| crystal | space group | system | expt. | method | computed min. direct gap [eV] |
|---|---|---|---|---|---|
| TaO₂F | P4/mmm, No. 123 | uniaxial strain ε = -3.6% along [001] | unstrained TaO2F (Pm-3m): optical gap 4.1 eV (powder, diffuse reflectance) | GW (G0W0 from PBE) | 4.192 |